Ca3Rh8B6 (Fmmm) by r2SCAN -> interband part of Im ε(ω) at a photon energy of 3 eV 11, interband part of Im ε(ω) at a photon energy of 5 eV 7.3
Rb2WBr4F2 (C2/m) by r2SCAN+U+rVV10 -> cell volume per atom 27 Å³ per atom
BaCaGa (C2/m) by r2SCAN -> reflectivity at 450 nm 48 %, reflectivity at 550 nm 51 %, reflectivity at 633 nm 56 %, reflectivity at 650 nm 56 %
tetragonal La₂Ni₃ZnGe₄ (P4̄m2) by r2SCAN -> σ_abs/V for a small spherical nanoparticle in water at λ = 400–700 nm 16 μm²/μm³, σ_abs/V for a small spherical nanoparticle in water at λ = 700–1350 nm 8.1 μm²/μm³
rhombohedral Cs₄La₃PuS₈ (R3̄m) by r2SCAN+rVV10 -> Pu–S nearest-neighbor distance 2.85 Å, La–S nearest-neighbor distance 2.90 Å, Cs–S nearest-neighbor distance 3.50 Å
monoclinic NiPd₂Pt₆ (C2/m) by HSE06 -> calculated bandgap energy 0.0 eV
tetragonal TmTe₂ (P4/nmm) by r2SCAN+rVV10 -> unscreened intraband plasma energy 5.10 eV, minimum Drude plasma frequency over polarization directions 0.28 eV, lowest-energy plasmon 16.79 eV, total solar absorptance of an opaque surface 52 %, visible light transmittance of a 10 nm film 62 %, width of the hyperbolic frequency range 1.26 eV
rhombohedral SrCa₂Zn₂In₂ (R3̄m) by r2SCAN -> real part of the dielectric function at 633 nm -4.2, optical dielectric constant (imaginary part, 633 nm) 26
monoclinic TlPuV₂O₈ (C2/m) by r2SCAN+U -> net magnetic moment μ 0.2 μ_B/atom
hexagonal RbNiF3 (P63/mmc) by HSE06 -> calculated bandgap energy 6.2 eV
La2TiN3 (C2/c) by r2SCAN -> mean La Bader volume 20.3 Å3, mean Ti Bader volume 8.8 Å3, mean N Bader volume 15.7 Å3
monoclinic C₂H₇O₈PSr (P2₁/c) by r2SCAN+rVV10 -> electron effective mass 8.80 m_0
Mg2InTaN4 (I-42m) by r2SCAN -> magnitude of the In quadrupole coupling constant 92.4 MHz, highest In NQR frequency 15.4 MHz, EFG V_zz (Ta) 2.57 ×10²¹ V/m², tantalum electric field gradient (EFG) asymmetry parameter 0.00, magnitude of the Ta quadrupole coupling constant 197 MHz, highest Ta NQR frequency 42.3 MHz
alpha-Zr₂N₂S by r2SCAN -> mean Zr Bader volume 11.3 Å3, mean N Bader volume 13.3 Å3, mean S Bader volume 23.6 Å3
MnTiMoO6 (P42nm) by r2SCAN+U -> ρ 5.11 g cm⁻³
orthorhombic Cs₂Li₂RhO₄ (Immm) by r2SCAN -> net magnetic moment μ 0.0 μ_B/atom
B20 CrSi by r2SCAN -> EFG V_zz (Cr) -2.18 ×10²¹ V/m², chromium electric field gradient (EFG) asymmetry parameter 0.52, magnitude of the Cr quadrupole coupling constant 7.91 MHz, highest Cr NQR frequency 4.13 MHz, EFG V_zz (Si) -3.46 ×10²¹ V/m², silicon electric field gradient (EFG) asymmetry parameter 0.35
C15H9NO4S (P-1) by r2SCAN+rVV10 shifted to the HSE06 gap -> static index of refraction (electronic only) 1.88, optical permittivity ε_opt 3.52, refractive index at 589 nm 1.95, double refraction at long wavelengths 0.364, Δn(589 nm) 0.426, Abbe number 14
monoclinic Ba₂SrCa₆ (C2/m) by r2SCAN -> avg. Bader charge (Ba) 0.55 e, avg. Bader charge (Sr) 0.49 e
CuAg2In2 (C2/c) by r2SCAN -> real part of the dielectric function at 633 nm -29, optical dielectric constant (imaginary part, 633 nm) 24
monoclinic KNaLiBr₃ (P2₁/m) by r2SCAN+rVV10 -> avg. Bader charge (K) 0.85 e, avg. Bader charge (Na) 0.87 e, avg. Bader charge (Li) 0.89 e, avg. Bader charge (Br) -0.87 e
monoclinic BiGa₂AlS₆ (C2/c) by HSE06 -> calculated bandgap energy 2.4 eV
tetragonal Sr₅B₄TeO₁₄ (P4/mnc) by r2SCAN -> electron effective mass 0.96 m_0
tetragonal ordered Ba₀.₂₅Sr₀.₇₅NbO₃ (P4/mmm) by HSE06 -> calculated bandgap energy 0.0 eV